[r2SCAN on HSE06 geometries] wurtzite GaN (P63mc), Fe on Ga's site next to Zn on Ga's site, charge -1, spin 5/2, about Cs symmetry, nucleus: Ga with 4 N at 1.94 to 1.95 Å, 3.19 Å from the atom with the most spin: ⁶⁹Ga quadrupole coupling constant = -1.96 MHz, net unpaired spin inside the atomic Voronoi polyhedron = 0.009 electrons
[r²SCAN] amorphous Ga-Zn-O with Ga:Zn = 2:1, O atom (bonded to 2 Ga and 1 Zn; 2.85 Å from the defect) at an O vacancy (charge 0; the missing O was bonded to 2 Ga and 1 Zn; nearest metals Ga at 1.4 Å, Ga at 1.6 Å, Zn at 2.4 Å, Ga at 3.1 Å and Ga at 3.3 Å) (remark: such values missed their lab check; a learned potential made the glass): ¹⁷O quadrupole coupling C_Q (eQV_zz/h) = 5.21 MHz, EFG tensor asymmetry = 0.38
[ωB97X-D3(BJ)] reactant complex of the gas-phase ligand exchange ScCp2Cl + SiH3N(CH3)2 → Sc(N(CH3)2)Cp2 + SiH3Cl, singlet: d(Sc–Cl) for the bond broken by the reaction = 2.42 Å, Mayer bond order of the Sc–Cl bond broken in the reaction = 0.89, d(Si–N) for the bond broken by the reaction = 1.80 Å, Mayer bond order of the Si–N bond broken in the reaction = 0.84, distance between the Sc and N atoms that become bonded in the reaction = 2.41 Å, bond order (Mayer) of the Sc–N bond formed on going from reactants to products = 0.30
[r²SCAN] a-InGaZnO (In:Ga:Zn = 2:1:3), O atom (bonded to 2 In and 2 Zn; 3.32 Å from the defect) at an O vacancy holding one H (charge -1; as H on metal; the missing O was bonded to 2 In and 2 Zn; nearest metals Zn at 1.5 Å, In at 1.7 Å, Zn at 2.1 Å, In at 2.5 Å and In at 3.5 Å) (remark: such values missed their lab check; a learned potential made the glass; it may ionize in a larger cell; metals trap two of the electrons, and in HSE06 such forms are almost never as stable as charge +1; the sign means little, as η is near 1): ¹⁷O quadrupole coupling C_Q (eQV_zz/h) = -1.81 MHz, EFG tensor asymmetry = 0.90
[PBEsol on HSE06+D3(BJ) geometries] amorphous Al2O3/monolayer MoS2 stack, S vacancy (charge -2; spin moment 2 μB; 1.6 Å into the monolayer MoS2 from the interface; nearest its centre are Mo at 2.4 Å, Mo at 2.5 Å and Mo at 2.5 Å) in a stack (remark: atoms' shifts narrowly missed their lab check; one small model of the interface): defect-induced initial-state S 2p binding-energy shift for one atom 3.2 Å from the defect center (higher-valued of 2 site types at that distance) = -0.81 eV, defect-induced initial-state S 2p core-level shift for one atom 3.3 Å from the defect center = -0.85 eV, defect-induced initial-state Mo 3d core-level shift for one atom 3.9 Å from the defect center = -0.78 eV, defect-induced initial-state Mo 3d core-level shift for one atom 4.0 Å from the defect center = -0.76 eV, defect-induced initial-state Mo 3d core-level shift for one atom 4.1 Å from the defect center = -0.74 eV, defect-induced initial-state S 2p binding-energy shift averaged over 2 atoms 4.4 Å from the defect center = -0.89 eV
[HSE06 on r2SCAN geometries] amorphous In-Ga-O with In:Ga = 1:5, Ga atom (bonded to 5 O; 3.97 Å from the defect) at an O vacancy (charge +2; the missing O was bonded to 1 In and 2 Ga; nearest metals Ga at 2.2 Å, In at 2.3 Å, Ga at 2.7 Å, Ga at 2.9 Å and Ga at 3.3 Å) (remark: such values missed their lab check; a learned potential made the glass): C_Q(⁷¹Ga) = -8.7 MHz
[PBEsol] (112)[1-10] symmetric tilt grain boundary in C11b MoSi2, pulled along its normal at 0 K with the lateral lattice held, 42-site bicrystal 4.5 Å across at its narrowest with boundaries 14 Å apart, 450 eV cutoff, strain counted from the clean bicrystal's length, tension positive: normal stress σn (ε = 0%) = 0.3 GPa, normal stress σn (ε = 3%) = 11.1 GPa, normal stress σn (ε = 6%) = 19.1 GPa, normal stress σn (ε = 9%) = 24.2 GPa, normal stress σn (ε = 12%) = 26.4 GPa, normal stress σn (ε = 13.5%) = 27.0 GPa
[HSE06+rVV10 on r2SCAN+rVV10 geometries] single Mo atom on free-standing ML 1H-MoS2 with a pair of nearest-neighbour vacant S columns (remark: not checked against measurements; a trap on the path costs more to leave; leaving the opening costs more): barrier to cross the sheet from its landing position = 1.31 eV
[PBEsol on HSE06 geometries] cubic gallium phosphide, substitutional Cu on the Ga site, charge 0, spin 1, about C3v symmetry, nucleus: P with 1 Cu at 2.31 Å and 3 Ga at 2.34 to 2.37 Å, 2.31 Å from the atom with the most spin, mean of 3 alike (remark: sensitive to the k-mesh): net unpaired spin inside the atomic Voronoi polyhedron = 0.182 electrons
[r²SCAN] cubic Y2O3 (Ia-3), N on O's site, net spin 1 μB at charge 0 and 0 μB at charge -1 (remark: this method missed its lab check): acceptor ionization energy (−1/0) = 1.71 eV, E_CBM - E(−1/0) = 2.96 eV
[harmonic transition-state theory on RPBE//rev-vdW-DF2] the reaction TiI4* + Al* → TiI3* + AlI* on Al-terminated Al3Ti(110) precovered with 17.1 Al per nm², 1.4 nm² cell (remark: an adsorbed state may be short-lived; it may split as it lands; the surface itself rearranges; the layer rearranges into a higher form than its reference, and a lower one may exist; only an estimate, as no saddle converged; may be too fast, as any rise to the separated fragments isn't counted): log10 of the forward rate constant in s⁻¹ at 200 °C, per site at unit coverages = 12.9, log10 of the forward rate constant in s⁻¹ at 300 °C, per site at unit coverages = 12.9, log10 of the forward rate constant in s⁻¹ at 400 °C, per site at unit coverages = 12.8
[HSE06-D3(BJ)//r2SCAN+rVV10] LaCl3(10-10), reaction La(OCH3)3* → La vacancy + La(OCH3)3(g) at a top La atom (originally bonded to 8 Cl), 1.96 nm² cell (remark: not checked against measurements; a state may be metastable): desorption energy of the etching product = 5.04 eV